Calculated properties

Calculations on HCHO* → CH2* + O* on Mo(111) with harmonic transition-state theory on rev-vdW-DF2 (remark: this method missed its lab check on barriers) yield a log10 of the forward rate constant in s⁻¹ at 200 °C of 7.4, a log10 of the forward rate constant in s⁻¹ at 300 °C of 8.4, a log10 of the forward rate constant in s⁻¹ at 400 °C of 9.1, a log10 of the site-normalized backward rate constant in s⁻¹ at unit coverages, 300 °C of -1.0 and a log10 of the reactive sticking probability at 300 °C of 0.0.
With harmonic transition-state theory on rev-vdW-DF2, we obtain for the reaction TiCpN* + H* → TiN* + CpH* on N/Ti-terminated TiN(100) (remark: this method missed its lab check on barriers; only an estimate, as no saddle converged) a log10 of the forward rate constant in s⁻¹ at 200 °C, per site at unit coverages of -7.2, a log10 of the forward rate constant in s⁻¹ at 300 °C, per site at unit coverages of -3.6, a log10 of the forward rate constant in s⁻¹ at 400 °C, per site at unit coverages of -1.1 and a log10 of the site-normalized backward rate constant in s⁻¹ at unit coverages, 300 °C of 11.8.
With harmonic transition-state theory on r2SCAN+rVV10//rev-vdW-DF2, we obtain for the surface reaction IrH(CO)3(ads) + H(ads) → Ir(CO)3(ads) + H2(ads) on Ir(111) (remark: the same calculation in rev-vdW-DF2 missed its lab check on barriers; a lower path, on which other bonds change too, may exist) a log10 of the forward rate constant in s⁻¹ at 200 °C, per site at unit coverages of 2.2, a log10 of the forward rate constant in s⁻¹ at 300 °C, per site at unit coverages of 4.3, a log10 of the forward rate constant in s⁻¹ at 400 °C, per site at unit coverages of 5.8 and a log10 of the site-normalized backward rate constant in s⁻¹ at unit coverages, 300 °C of 9.5.
With harmonic transition-state theory on optB88-vdW//rev-vdW-DF2, we obtain for *Mo(CO)3 → *Mo(CO)2 + *CO on the Si-terminated (112) facet of tetragonal-phase MoSi2 (remark: the same calculation in rev-vdW-DF2 missed its lab check on barriers) a log10 of the forward rate constant in s⁻¹ at 200 °C of 5.0, a log10 of the forward rate constant in s⁻¹ at 300 °C of 6.3, a log10 of the forward rate constant in s⁻¹ at 400 °C of 7.3 and a log10 of the site-normalized backward rate constant in s⁻¹ at unit coverages, 300 °C of 10.5.
Calculations on the surface reaction Al(N(CH3)3)_ads → Al_ads + N(CH3)3_ads on Al/Sc-terminated Al3Sc(111) with harmonic transition-state theory on r2SCAN+rVV10//rev-vdW-DF2 (remark: the same calculation in rev-vdW-DF2 missed its lab check on barriers) yield a log10 of the forward rate constant in s⁻¹ at 200 °C of 5.1, a log10 of the forward rate constant in s⁻¹ at 300 °C of 6.6, a log10 of the forward rate constant in s⁻¹ at 400 °C of 7.7 and a log10 of the site-normalized backward rate constant in s⁻¹ at unit coverages, 300 °C of 7.9.
Calculations on the decomposition of CH3Cl* into CH3* and Cl* over Si/Ti-terminated TiSi2(131) in the C54 phase (lattice constants ordered a < b < c) with harmonic transition-state theory on r2SCAN+rVV10//rev-vdW-DF2 (remark: the same calculation in rev-vdW-DF2 missed its lab check on barriers) yield a log10 of the forward rate constant in s⁻¹ at 200 °C of 8.7, a log10 of the forward rate constant in s⁻¹ at 300 °C of 9.6, a log10 of the forward rate constant in s⁻¹ at 400 °C of 10.3, a log10 of the site-normalized backward rate constant in s⁻¹ at unit coverages, 300 °C of -7.1 and a log10 of the reactive sticking probability at 300 °C of 0.0.
Calculations on the reaction Al(CH3)2* → Al(CH3)* + CH3* on Al-terminated Al3Ti(110) with harmonic transition-state theory on optB88-vdW//rev-vdW-DF2 (remark: the same calculation in rev-vdW-DF2 missed its lab check on barriers; no saddle, as the path falls straight to the products) yield a log10 of the forward rate constant in s⁻¹ at 200 °C of 11.7, a log10 of the forward rate constant in s⁻¹ at 300 °C of 11.8, a log10 of the forward rate constant in s⁻¹ at 400 °C of 11.8 and a log10 of the site-normalized backward rate constant in s⁻¹ at unit coverages, 300 °C of 11.4.
Calculations on CH3CH2CH3* → CH3CH2CH2* + H* on Rh(211) with harmonic transition-state theory on RPBE//rev-vdW-DF2 (remark: the reactant is unbound in this method, so this means little) yield a log10 of the forward rate constant in s⁻¹ at 200 °C of 7.8, a log10 of the forward rate constant in s⁻¹ at 300 °C of 8.7 and a log10 of the forward rate constant in s⁻¹ at 400 °C of 9.3.
With harmonic transition-state theory on optB88-vdW//rev-vdW-DF2, we obtain for breakdown of CHCCC already adsorbed on Al-terminated θ-CuAl2(001) into co-products CCC* and CH* (remark: the same calculation in rev-vdW-DF2 missed its lab check on barriers; the surface itself rearranges) a log10 of the forward rate constant in s⁻¹ at 200 °C of -3.2, a log10 of the forward rate constant in s⁻¹ at 300 °C of -0.3, a log10 of the forward rate constant in s⁻¹ at 400 °C of 1.7 and a log10 of the site-normalized backward rate constant in s⁻¹ at unit coverages, 300 °C of -1.1.
Calculations on the reaction H2* + Cl* → HCl* + H* on Al/Co-terminated CoAl(110) with harmonic transition-state theory on r2SCAN+rVV10//rev-vdW-DF2 (remark: the same calculation in rev-vdW-DF2 missed its lab check on barriers; only an estimate, as no saddle converged; the slab's lower magnetic state isn't used) yield a log10 of the forward rate constant in s⁻¹ at 200 °C, per site at unit coverages of -2.9, a log10 of the forward rate constant in s⁻¹ at 300 °C, per site at unit coverages of -0.7, a log10 of the forward rate constant in s⁻¹ at 400 °C, per site at unit coverages of 0.9 and a log10 of the site-normalized backward rate constant in s⁻¹ at unit coverages, 300 °C of 6.3.
Calculations on c-[C(C(CH2)(CH3))CHCHC(CH3)CHCH]* + O* → c-[C(C(CH)(CH3))CHCHC(CH3)CHCH]* + OH* on Ru(10-11) with harmonic transition-state theory on rev-vdW-DF2 (remark: this method missed its lab check on barriers) yield a log10 of the forward rate constant in s⁻¹ at 200 °C, per site at unit coverages of 0.0, a log10 of the forward rate constant in s⁻¹ at 300 °C, per site at unit coverages of 2.4, a log10 of the forward rate constant in s⁻¹ at 400 °C, per site at unit coverages of 4.0 and a log10 of the site-normalized backward rate constant in s⁻¹ at unit coverages, 300 °C of 5.0.
Calculations on loss of one Cl atom from adsorbed SiCl3 to the surface, forming SiCl2* and Cl*, on Si-terminated Mo3Si(110) with harmonic transition-state theory on RPBE//rev-vdW-DF2 yield a log10 of the forward rate constant in s⁻¹ at 200 °C of 8.3, a log10 of the forward rate constant in s⁻¹ at 300 °C of 9.1, a log10 of the forward rate constant in s⁻¹ at 400 °C of 9.7 and a log10 of the site-normalized backward rate constant in s⁻¹ at unit coverages, 300 °C of 10.4.
With harmonic transition-state theory on rev-vdW-DF2, we obtain for the reaction CO2* → CO* + O* on Pt(111) (remark: this method missed its lab check on barriers) a log10 of the forward rate constant in s⁻¹ at 200 °C of -0.7, a log10 of the forward rate constant in s⁻¹ at 300 °C of 1.2, a log10 of the forward rate constant in s⁻¹ at 400 °C of 2.6, a log10 of the site-normalized backward rate constant in s⁻¹ at unit coverages, 300 °C of 4.0 and a log10 of the reactive sticking probability at 300 °C of -11.3.
With harmonic transition-state theory on optB88-vdW//rev-vdW-DF2, we obtain for the splitting of surface-bound SiBr2N(CH3)2 into surface-bound N(CH3)2 and SiBr2 on the Si-terminated (210) face of TiSi (b shortest, a longest) (remark: the same calculation in rev-vdW-DF2 missed its lab check on barriers) a log10 of the forward rate constant in s⁻¹ at 200 °C of 4.4, a log10 of the forward rate constant in s⁻¹ at 300 °C of 5.7, a log10 of the forward rate constant in s⁻¹ at 400 °C of 6.7 and a log10 of the site-normalized backward rate constant in s⁻¹ at unit coverages, 300 °C of 8.8.
With harmonic transition-state theory on RPBE//rev-vdW-DF2, we obtain for the fragmentation of surface-bound SiClN(C(CH3)(NCH3))(CH3) into SiCl and N,N'-dimethylacetamidinate (Me-amd) adsorbates on δ-Ni2Si(100) with nickel termination (lattice constants b < a < c) (Me-amd: N,N'-dimethylacetamidinate) a log10 of the forward rate constant in s⁻¹ at 200 °C of 6.2, a log10 of the forward rate constant in s⁻¹ at 300 °C of 7.3, a log10 of the forward rate constant in s⁻¹ at 400 °C of 8.0 and a log10 of the site-normalized backward rate constant in s⁻¹ at unit coverages, 300 °C of 7.9.
With harmonic transition-state theory on optB88-vdW//rev-vdW-DF2, we obtain for the surface reaction Ta(NH)Br3(a) → TaNBr3(a) + H(a) on the N termination of ε-TaN(10-11) (remark: the same calculation in rev-vdW-DF2 missed its lab check on barriers) a log10 of the forward rate constant in s⁻¹ at 200 °C of 8.2, a log10 of the forward rate constant in s⁻¹ at 300 °C of 9.1, a log10 of the forward rate constant in s⁻¹ at 400 °C of 9.7 and a log10 of the site-normalized backward rate constant in s⁻¹ at unit coverages, 300 °C of -2.3.
Calculations on CH2C(NH2)NH2* → CH2C(NH)NH2* + H* on Ni/Si-terminated NiSi(111) with harmonic transition-state theory on rev-vdW-DF2 (remark: this method missed its lab check on barriers; the surface itself rearranges) yield a log10 of the forward rate constant in s⁻¹ at 200 °C of 7.0, a log10 of the forward rate constant in s⁻¹ at 300 °C of 8.0, a log10 of the forward rate constant in s⁻¹ at 400 °C of 8.7, a log10 of the site-normalized backward rate constant in s⁻¹ at unit coverages, 300 °C of 2.6 and a log10 of the reactive sticking probability at 300 °C of 0.0.
Calculations on the reaction O2* → 2 O* on Ru/Si-terminated CsCl-type RuSi(110) precovered with 13.4 O per nm² (slab cell with a surface area of 0.97 nm²) with harmonic transition-state theory on rev-vdW-DF2 (remark: this method missed its lab check on clean surfaces' barriers; the surface itself rearranges; the layer rearranges into a higher form than its reference, and a lower one may exist; an adsorbed state may be short-lived; it may split as it lands; the layer has a lower arrangement that the search missed; may include a further rebuilding of the surface; the path may rise further; only an estimate, as no saddle converged) yield a log10 of the forward rate constant in s⁻¹ at 200 °C of 11.3, a log10 of the forward rate constant in s⁻¹ at 300 °C of 11.6 and a log10 of the forward rate constant in s⁻¹ at 400 °C of 11.8.
Calculations on the reaction AlI* → Al* + I* on Al-terminated γ-TiAl(110) with harmonic transition-state theory on RPBE//rev-vdW-DF2 (remark: may include the slab's own magnetism) yield a log10 of the forward rate constant in s⁻¹ at 200 °C of 3.9, a log10 of the forward rate constant in s⁻¹ at 300 °C of 5.4, a log10 of the forward rate constant in s⁻¹ at 400 °C of 6.5, a log10 of the site-normalized backward rate constant in s⁻¹ at unit coverages, 300 °C of 12.5 and a log10 of the reactive sticking probability at 300 °C of 0.0.
With harmonic transition-state theory on RPBE//rev-vdW-DF2, we obtain for the reaction Rh(CH2CCH2)* → Rh* + CH2CCH2* on Si-terminated MnP-type RhSi(011) (axes b < a < c) (remark: a much lower path may exist) a log10 of the forward rate constant in s⁻¹ at 200 °C of 1.1, a log10 of the forward rate constant in s⁻¹ at 300 °C of 3.3, a log10 of the forward rate constant in s⁻¹ at 400 °C of 4.8 and a log10 of the site-normalized backward rate constant in s⁻¹ at unit coverages, 300 °C of 7.5.
With harmonic transition-state theory on RPBE//rev-vdW-DF2, we obtain for the surface reaction HCl* + O* → OH* + Cl* on the Si-terminated TaSi2(10-12) surface (remark: the surface itself rearranges) a log10 of the forward rate constant in s⁻¹ at 200 °C, per site at unit coverages of 7.0, a log10 of the forward rate constant in s⁻¹ at 300 °C, per site at unit coverages of 7.7, a log10 of the forward rate constant in s⁻¹ at 400 °C, per site at unit coverages of 8.2 and a log10 of the site-normalized backward rate constant in s⁻¹ at unit coverages, 300 °C of 5.0.
Calculations on the surface reaction C2H5* → C2H4* + H* on the Si-terminated IrSi(011) surface (axes b < a < c) with harmonic transition-state theory on RPBE//rev-vdW-DF2 yield a log10 of the forward rate constant in s⁻¹ at 200 °C of -0.8, a log10 of the forward rate constant in s⁻¹ at 300 °C of 1.6, a log10 of the forward rate constant in s⁻¹ at 400 °C of 3.3 and a log10 of the site-normalized backward rate constant in s⁻¹ at unit coverages, 300 °C of 7.9.
Calculations on the surface reaction MoO(NH)Cl3(ads) → MoOCl3(ads) + NH(ads) on Mo/N-terminated β-Mo2N(001) with harmonic transition-state theory on r2SCAN+rVV10//rev-vdW-DF2 (remark: the same calculation in rev-vdW-DF2 missed its lab check on barriers) yield a log10 of the forward rate constant in s⁻¹ at 200 °C of 0.7, a log10 of the forward rate constant in s⁻¹ at 300 °C of 2.9, a log10 of the forward rate constant in s⁻¹ at 400 °C of 4.5 and a log10 of the site-normalized backward rate constant in s⁻¹ at unit coverages, 300 °C of -2.4.
With harmonic transition-state theory on RPBE//rev-vdW-DF2, we obtain for the reaction N2H4* → NH2NH* + H* on Cu(111) a log10 of the forward rate constant in s⁻¹ at 200 °C of -2.0, a log10 of the forward rate constant in s⁻¹ at 300 °C of 0.4, a log10 of the forward rate constant in s⁻¹ at 400 °C of 2.2, a log10 of the site-normalized backward rate constant in s⁻¹ at unit coverages, 300 °C of 4.6 and a log10 of the reactive sticking probability at 300 °C of -14.1.